## the gas-phase oxidative addition Ir(acac)(CO)2 + PH3 → IrH(acac)(PH2)(CO)2, acac: acetylacetonate
transition-state theory with Eckart tunneling on r²SCAN-D4//ωB97X-D3(BJ) results
remark: the same calculation in ωB97M-V missed its lab check on rates; may be far slower at low pressure
log10 of the high-pressure-limit rate constant (cm³ molecule⁻¹ s⁻¹) at 100 °C: -24.3
log10 of the high-pressure-limit rate constant (cm³ molecule⁻¹ s⁻¹) at 200 °C: -22.0
log10 of the high-pressure-limit rate constant (cm³ molecule⁻¹ s⁻¹) at 300 °C: -20.4
log10 of the high-pressure-limit rate constant (cm³ molecule⁻¹ s⁻¹) at 400 °C: -19.3

## exchange reaction GeH₄(g) + SiH₂I₂(g) → GeH₃I(g) + SiH₃I(g)
transition-state theory with Eckart tunneling on PBE0-D3(BJ)//ωB97X-D3(BJ) results
remark: not checked against measurements
log10 of the high-pressure-limit rate constant (cm³ molecule⁻¹ s⁻¹) at 100 °C: -35.6
log10 of the high-pressure-limit rate constant (cm³ molecule⁻¹ s⁻¹) at 200 °C: -30.7
log10 of the high-pressure-limit rate constant (cm³ molecule⁻¹ s⁻¹) at 300 °C: -27.6
log10 of the high-pressure-limit rate constant (cm³ molecule⁻¹ s⁻¹) at 400 °C: -25.3

## gas-phase oxidative addition Mo(EtCp)2 + NH3 → MoH(EtCp)2(NH2)
transition-state theory with Eckart tunneling on r²SCAN-D4//ωB97X-D3(BJ) results
remark: the same calculation in ωB97M-V missed its lab check on rates; needs a change of spin, so may be far slower; another path, which needs no crossing of spins, may set the rate; may be far slower at low pressure
decadic logarithm of the infinite-pressure rate coefficient in cm³ s⁻¹ molecule⁻¹ for the singlet route at 100 °C: -22.0
decadic logarithm of the infinite-pressure rate coefficient in cm³ s⁻¹ molecule⁻¹ for the singlet route at 200 °C: -20.6
decadic logarithm of the infinite-pressure rate coefficient in cm³ s⁻¹ molecule⁻¹ for the singlet route at 300 °C: -19.5
decadic logarithm of the infinite-pressure rate coefficient in cm³ s⁻¹ molecule⁻¹ for the singlet route at 400 °C: -18.8

## gas-phase formation of HfBrF₃ and HF from HfF₄ and HBr by protonolysis
transition-state theory with Eckart tunneling on CCSD(T)//ωB97X-D3(BJ) results
remark: the same calculation in ωB97M-V missed its lab check on rates; its basis overbinds saddles with such heavy atoms, so the barrier is probably too low
log10 of the high-pressure-limit rate constant (cm³ molecule⁻¹ s⁻¹) at 100 °C: -14.9
log10 of the high-pressure-limit rate constant (cm³ molecule⁻¹ s⁻¹) at 200 °C: -14.4
log10 of the high-pressure-limit rate constant (cm³ molecule⁻¹ s⁻¹) at 300 °C: -14.1
log10 of the high-pressure-limit rate constant (cm³ molecule⁻¹ s⁻¹) at 400 °C: -13.9